Computed values

[r²SCAN-D4/SMD//B3LYP-D4] the aqueous cleavage of the Ge-Si bond of Ge(OH)F2-SiH3 (a cluster model of SiGe) by HF2⁻, 3 further explicit waters, etchant at 1 mol/L, associative path (remark: this method missed its lab check; no saddle was found, so a constrained structure stands in for it): Gibbs free energy of the first transition state (Ge-F bond formation) relative to the separated reactants at 25 °C = 19.7 kJ mol⁻¹
[LAK on r²SCAN geometries] amorphous In-Ga oxide (In:Ga = 2:1), O atom (bonded to 1 In and 2 Ga; 2.89 Å from the defect) at interstitial H (charge -1; as H on metal; nearest metals Ga at 1.6 Å, In at 2.5 Å, In at 2.8 Å, In at 3.0 Å and Ga at 3.2 Å) (remark: such values missed their lab check; a learned potential made the glass; usually not the lowest form at this charge): C_Q (e²qQ/h) of ¹⁷O = 5.01 MHz